Mg2GeSe4 (I-42m, no. 121) was studied in LDA, where its elastic constant C33 equals 32.28 GPa, its elastic constant C44 equals 19.14 GPa, its Poisson's ratio (Hill average) equals 0.344, its longitudinal speed of sound in a polycrystal equals 3.343 km/s, its transverse speed of sound in a polycrystal equals 1.631 km/s and its elastic Debye temperature equals 183.8 K.

Sc3Co2Ga (P4/mmm) was studied in r2SCAN+SOC, where its calculated band gap equals 0.00 eV.

Within GFN1-xTB (tight binding), Sn3Ge2Si3 (P3m1) is found to have a lowest optical phonon at the zone centre (negative if imaginary) of 14.89 cm⁻¹.

Within PET-OMAD-S (machine-learned potential), Mg3Sr2AsP7 (Cm, no. 8) is found to have a bulk modulus of 56 GPa.

Within MS2, AgTi3N (P63/mmc, no. 194) is found to have a density of states within about 0.2 eV of the Fermi level of 0.781 states/eV per atom.

Within MACE-MPA-0 (machine-learned potential), Bi2Cu4Ca (R-3m, no. 166) (remark: doubtful: the cell is unstable against strain in DFT) is found to have an elastic constant C11 of 96.55 GPa, an elastic constant C12 of 39.67 GPa, an elastic constant C13 of 42.60 GPa, an elastic constant C33 of 48.66 GPa and an elastic constant C44 of 4.54 GPa.

Al2Cd2Se5 (P-3m1, no. 164) was studied in rVV10, where its volume equals 25.6 Å³ per atom.

Within MACE-MPA-0 (machine-learned potential), CdNa2I4 (Cmmm, no. 65) (remark: without LO-TO splitting) is found to have a highest zone-center phonon frequency of 163 cm⁻¹.

Within r²SCAN, copper(I) tetracyanoborate (P-43m, no. 215) is found to have a lowest optical phonon at the zone centre (negative if imaginary) of 82.53 cm⁻¹, a mean electronic relative permittivity of 3.121, a long-wavelength refractive index (mean over directions) of 1.766 and a birefringence (extraordinary less ordinary index) of 0.000.

Within TM, CaCu2Ge2 (I4/mmm) is found to have a density of states within about 0.2 eV of the Fermi level of 0.308 states/eV per atom.

Within LDA, Ta2Co3Ni (R-3m) (remark: doubtful: it includes the strain energy of another functional's geometry) is found to have an energy of mixing from TaCo2 and TaNi2 in the Fd-3m structure of -34.44 meV/atom.

Within r²SCAN, ordered Mg0.75Zn0.25O (Pmmm, no. 47) (-2% axial strain in the [010] direction) is found to have a longest distance from Mg to its first shell of neighbours of 2.125 Å and a mean transverse strain of 0.580 %.

Within HSE06, AlNbHf2C4 (Pmmm, no. 47) is found to have a calculated band gap of 0.00 eV.

CdCaCs2Br6 (Fm-3m, no. 225) was studied in PBEsol (remark: without LO-TO splitting), where its highest zone-center phonon frequency equals 204 cm⁻¹.

Within MACE-MPA-0 (machine-learned potential), RuIr2Ba (R3m, no. 160) is found to have a volume of 24.0 Å³ per atom.

Within PBEsol, Cd2Sr2SiGe (P4mm, no. 99) is found to have an elastic Debye temperature of 264.2 K.

Within BEEF-vdW, Sc3SiC (Pm-3m, no. 221) is found to have a formation energy of -0.70 eV per atom.

MgZnTe2 (P-4m2) (+2.4% uniaxial strain along [001], other dimensions held) was studied in r²SCAN, where its mean distance to the nearest neighbour equals 2.719 Å, its shortest distance from Te to its first shell of neighbours equals 2.690 Å and its longest distance from Te to its first shell of neighbours equals 2.804 Å.

AgNCO (Cmcm, no. 63) ((100) biaxial strain, ε = +1%) was studied in rVV10, where its energy relative to the unstrained cell equals 0.204 meV/atom and its mean in-plane stress, positive in tension equals 0.223 GPa.

InV3 (Pm-3n, no. 223) (at 6 GPa) was studied in HSEsol+SOC, where its density of states within about 0.2 eV of the Fermi level equals 1.227 states/eV per atom.

Within HSE06, scandium aluminate (P21/m, no. 11) ((100) biaxial strain, ε = +3%) is found to have a calculated band gap of 6.40 eV.

Within PBEsol, ZnMgSeS (P1, no. 1) ((001) biaxial strain, ε = +1.2%) is found to have a static dielectric constant of 9.9.

RuMo (Pmmn, no. 59) was studied in vdW-DF2, where its density of states within about 0.2 eV of the Fermi level equals 1.018 states/eV per atom and its mean Fermi velocity equals 4.157 10⁵ m/s.

ScAgGa (Cmcm) was studied in r2SCAN+rVV10, where its density of states within about 0.4 eV of the Fermi level equals 0.620 states/eV per atom.